| compound | case | method | remark | result |
|---|---|---|---|---|
| Si(111), with one H on each top Si atom, then modified (H replaced by I: 0.9 per nm²) | recoil ejection of SiI from the surface, kick along the outward normal to the group SiI as a whole, which has 3 Si-Si bonds to the surface and whose Si lies 2.49 Å below the highest atom, 1.15 nm² cell at 0 K, one trajectory after a recoil of 30.81 eV | r2SCAN molecular dynamics | - | ΔE_pot at 63.31 fs 8.30 eV; ΔE_pot at 73 fs 9.12 eV |
| initially bare Mo(110), then modified (added N: 7.2 per nm²) | recoil ejection of N from the surface, kick along the outward normal to the N atom, which has 3 N-Mo bonds to the surface and is outermost, 0.84 nm² cell at 0 K, one trajectory after a recoil of 6.784 eV | r2SCAN molecular dynamics | - | ΔE_pot at 5.86 fs 2.03 eV; ΔE_pot at 13.96 fs 4.86 eV; ΔE_pot at 27.21 fs 5.85 eV; ΔE_pot at 44.06 fs 6.18 eV; ΔE_pot at 69.32 fs 6.30 eV |
| bare Ru(0001) | one impact of a neutral 25 eV Ar atom, incident along the normal, on a line that passes 0.77 Å from Ru at the top and 1.30 Å from Ru 2.0 Å below the top, slab at 0 K, depths below the host's highest atom, negative above it | r2SCAN molecular dynamics | one trajectory, not a mean | ΔE_pot at 1.2 fs -0.03 eV; ΔE_pot at 7.1 fs -0.02 eV; ΔE_pot at 13 fs 0.16 eV; ΔE_pot at 19 fs 1.33 eV; ΔE_pot at 25.5 fs 10.04 eV; ΔE_pot at 28.6 fs 15.62 eV |
| OH-terminated a-InGaZnO4, reconstructed, with 6.9 Br/nm² substituted for OH | recoil ejection of InBr from the surface, E_recoil = 8.896 eV applied to InBr as a whole, directed along the outward surface normal, 3 In-O and 2 In-Br surface bonds, In 1.83 Å below the topmost atom, 1.16 nm² cell, 0 K, single trajectory | r2SCAN molecular dynamics | a learned potential made the glass | ΔE_pot at 197.04 fs 6.13 eV; ΔE_pot at 248.04 fs 6.01 eV; ΔE_pot at 305.03 fs 5.74 eV; ΔE_pot at 374.03 fs 6.27 eV; ΔE_pot at 437.03 fs 6.37 eV |
| single-silanol α-cristobalite SiO2(101) (4.9 nm⁻²) dosed with 2.5 nm⁻² HF | one impact of a neutral 25 eV Ar atom, incident along the surface normal, aim point 0.1 Å from the topmost Si, trajectory 0.65 Å from F (0.4 Å above the top) and 0.10 Å from Si (1.1 Å below the top), T = 0 K, depth measured down from the topmost host atom (negative above) | r2SCAN molecular dynamics | the total energy wasn't well conserved; one trajectory, not a mean | ΔE_pot at 64.2 fs 14.00 eV; ΔE_pot at 104.7 fs 13.36 eV; ΔE_pot at 148.2 fs 12.93 eV; ΔE_pot at 193.2 fs 10.51 eV; ΔE_pot at 238.2 fs 10.26 eV; ΔE_pot at 278.7 fs 9.12 eV |
| fluorinated monoclinic HfO2(-111) with 18.3 × 10¹⁴ F atoms/cm² | one impact of a neutral 25 eV Xe atom, incidence ⊥ surface, F 1.14 Å off the incident axis at height 1.0 Å, Hf 1.30 Å off it at depth 0.5 Å, slab T = 0 K, depth from the top host atom (+ below, − above) | r2SCAN molecular dynamics | the total energy wasn't well conserved; one trajectory, not a mean | ΔE_pot at 345.1 fs 9.13 eV |
| initially bare cubic TaN(100), then modified (added Cl: 2.6 per nm²) | recoil ejection of Cl from the surface, kick along the outward normal to the Cl atom, which has 1 Cl-Ta bond to the surface and is outermost, 0.77 nm² cell at 0 K, one trajectory after a recoil of 4.657 eV | r2SCAN molecular dynamics | the fragment may still share charge with the slab where its flight was stopped | ΔE_pot at 10.4 fs 0.75 eV; ΔE_pot at 22.91 fs 1.82 eV; ΔE_pot at 37.71 fs 2.61 eV; ΔE_pot at 51.62 fs 3.05 eV; ΔE_pot at 71.27 fs 3.34 eV |
| Cl/Ge(100)-(2×1) (two Cl per dimer, one on each atom) | one impact of a neutral 25 eV Ar atom, along the surface normal, aimed 0.1 Å off the outermost atom (Cl), line of flight 0.10 Å from Cl located 2.0 Å above the top and 0.69 Å from Ge at the top, substrate at 0 K, depths positive below the host's highest atom, negative above | r2SCAN molecular dynamics | one trajectory, not a mean | ΔE_pot at 1.2 fs -0.01 eV; ΔE_pot at 7.1 fs 0.07 eV; ΔE_pot at 13 fs 1.03 eV; ΔE_pot at 19.3 fs 6.80 eV; ΔE_pot at 25.9 fs 14.15 eV; ΔE_pot at 40.2 fs 4.37 eV |
| bare (100) face of Fe | recoil ejection of Fe from the surface, Fe PKA (outermost, 9 Fe–Fe bonds to the surface), E_PKA = 5.865 eV at 0° to the outward normal, 0.65 nm² cell, 0 K, 1 trajectory | r2SCAN molecular dynamics | - | ΔE_pot at 13.22 fs 0.66 eV; ΔE_pot at 24.24 fs 1.59 eV; ΔE_pot at 39.38 fs 2.75 eV; ΔE_pot at 54.33 fs 3.58 eV; ΔE_pot at 76.26 fs 4.38 eV; ΔE_pot at 103.95 fs 4.87 eV |
| Cl-covered GaN(0001), θ = 0.75 per top Ga atom | one impact of a neutral 25 eV Ar atom, along the surface normal, aimed 0.1 Å off the outermost atom (Cl), line of flight 0.13 Å from Cl located 2.1 Å above the top and 0.40 Å from Ga at the top, substrate at 0 K, depths positive below the host's highest atom, negative above | r2SCAN molecular dynamics | the total energy wasn't well conserved; one trajectory, not a mean | ΔE_pot at 1.2 fs -0.02 eV; ΔE_pot at 7.1 fs 0.07 eV; ΔE_pot at 13 fs 1.12 eV; ΔE_pot at 19.4 fs 7.27 eV; ΔE_pot at 24.2 fs 13.47 eV; ΔE_pot at 38.4 fs 8.73 eV |
| rearranged form of hydroxylated hexagonal La2O3(0001), with OH | recoil ejection of OH from the surface, individual trajectory after a 6.239 eV surface-normal kick toward the vacuum on OH as a whole, linked to the slab by 2 O–La bonds, its O located 0.76 Å below the uppermost atom, 1.20 nm² cell at 0 K | r2SCAN molecular dynamics | - | ΔE_pot at 54.62 fs 3.96 eV; ΔE_pot at 65.12 fs 4.20 eV |
| F-modified Al(110) (13.3 F nm⁻² added to the bare surface) | recoil ejection of F from the surface, one trajectory with 9.392 eV imparted along the outward normal to the topmost atom, F, held to the surface by 1 F-Al bond, 0.90 nm² surface cell at 0 K | r2SCAN molecular dynamics | - | ΔE_pot at 59.7 fs 6.70 eV |
| mixed NH2/OH/NH-terminated a-Si2N2O (1.7, 3.4 and 3.4 per nm² respectively) | recoil ejection of NH from the surface, individual trajectory after a 10.66 eV surface-normal kick toward the vacuum on NH as a whole, linked to the slab by 2 N–Si bonds, its N located 1.94 Å below the uppermost atom, 1.18 nm² cell at 0 K | r2SCAN molecular dynamics | a learned potential made the glass | ΔE_pot at 4.76 fs 2.21 eV; ΔE_pot at 10.3 fs 5.55 eV; ΔE_pot at 18.48 fs 6.85 eV; ΔE_pot at 30.84 fs 8.62 eV; ΔE_pot at 44.21 fs 8.04 eV; ΔE_pot at 58.4 fs 7.72 eV |
| initially bare TiN(100), with N replaced by O at 11.2 per nm² | recoil ejection of TiO from the surface, collective kick of the TiO unit (shared ligands in) along the surface normal, outward, 4 Ti–O and 3 O–Ti bonds to the surface, Ti at −0.88 Å relative to the highest atom, 0.71 nm² cell, 0 K, one 7.328 eV trajectory | r2SCAN molecular dynamics | - | ΔE_pot at 175.71 fs 5.98 eV; ΔE_pot at 178.51 fs 6.04 eV |
| F-modified W(110) (3.5 F nm⁻² added to the bare surface) | recoil ejection of WF from the surface, 11.69 eV outward recoil normal to the surface applied to all of WF including shared ligands, one trajectory, 10 W-W and 1 F-W bonds to the surface, W 1.57 Å below the highest atom, A = 0.85 nm², T = 0 K | r2SCAN molecular dynamics | - | ΔE_pot at 16.15 fs 1.22 eV; ΔE_pot at 33.42 fs 2.67 eV; ΔE_pot at 49.95 fs 4.01 eV; ΔE_pot at 72.26 fs 5.88 eV; ΔE_pot at 96.81 fs 7.22 eV; ΔE_pot at 131.26 fs 9.16 eV |